Computed values

MgC4O4 (C2/m); DFT-r2SCAN; V/N 11 Å³/atom
CdSb2Se (P63/mmc); r²SCAN with spin-orbit coupling; signed inversion gap at the r2SCAN level (positive if normal, negative if inverted) -0.75 eV